r2SCAN meta-GGA gives orthorhombic ThRuAl (Pnma) an unscreened Drude plasma frequency ħω_p of 3.48 eV, a minimum Drude plasma frequency over polarization directions of 2.07 eV, a lowest volume plasmon energy Ep of 15.31 eV, a total solar absorptance of an opaque surface of 40 %, a light transmittance τv of a 10 nm layer of 18 % and a spectral width of the hyperbolic regime of 0.00 eV.

r2SCAN meta-GGA gives tetragonal Pd7AgGa2 (I4/mmm) an unscreened Drude plasma frequency ħω_p of 4.73 eV, a minimum Drude plasma frequency over polarization directions of 4.18 eV, a quasi-static Q_LSPR (−ε1/ε2) at 633 nm of 0.27, a total solar absorptance of an opaque surface of 38 %, a light transmittance τv of a 10 nm layer of 26 % and a spectral width of the hyperbolic regime of 0.00 eV.

r2SCAN meta-GGA predicts that orthorhombic Pt6Zn5In (Immm) has an unscreened Drude plasma frequency ħω_p of 7.01 eV, a minimum Drude plasma frequency over polarization directions of 6.12 eV, a lowest volume plasmon energy Ep of 15.54 eV, a quasi-static Q_LSPR (−ε1/ε2) at 633 nm of 0.37, a total solar absorptance of an opaque surface of 35 % and a light transmittance τv of a 10 nm layer of 33 %.

r2SCAN meta-GGA predicts that tetragonal TaWMo6 (P4/mmm) has an unscreened Drude plasma frequency ħω_p of 6.35 eV, a lowest volume plasmon energy Ep of 10.96 eV, a quasi-static Q_LSPR (−ε1/ε2) at 633 nm of 0.04, a total solar absorptance of an opaque surface of 34 %, a light transmittance τv of a 10 nm layer of 16 % and a spectral width of the hyperbolic regime of 0.00 eV.

r2SCAN meta-GGA gives tetragonal Mg3Si2 (P43212) an unscreened Drude plasma frequency ħω_p of 3.01 eV, a minimum Drude plasma frequency over polarization directions of 2.82 eV, a lowest volume plasmon energy Ep of 14.68 eV, a total solar absorptance of an opaque surface of 36 %, a light transmittance τv of a 10 nm layer of 13 % and a spectral width of the hyperbolic regime of 0.00 eV.

r2SCAN meta-GGA predicts that rhombohedral Sc2TlP (R-3m) has an unscreened Drude plasma frequency ħω_p of 3.94 eV, a minimum Drude plasma frequency over polarization directions of 3.03 eV, a lowest volume plasmon energy Ep of 15.14 eV, a total solar absorptance of an opaque surface of 51 %, a light transmittance τv of a 10 nm layer of 29 % and a spectral width of the hyperbolic regime of 0.00 eV.

r2SCAN meta-GGA predicts that hexagonal Cr4ZnGaC2 (P-6m2) has an unscreened Drude plasma frequency ħω_p of 2.40 eV, a minimum Drude plasma frequency over polarization directions of 1.00 eV, a lowest volume plasmon energy Ep of 13.59 eV, a quasi-static Q_LSPR (−ε1/ε2) at 633 nm of 0.08, a total solar absorptance of an opaque surface of 45 % and a light transmittance τv of a 10 nm layer of 26 %.

r2SCAN meta-GGA gives orthorhombic La4IrGa3 (Pmm2) an unscreened Drude plasma frequency ħω_p of 2.46 eV, a minimum Drude plasma frequency over polarization directions of 1.90 eV, a lowest volume plasmon energy Ep of 12.27 eV, a quasi-static Q_LSPR (−ε1/ε2) at 633 nm of 0.05, a total solar absorptance of an opaque surface of 43 % and a light transmittance τv of a 10 nm layer of 25 %.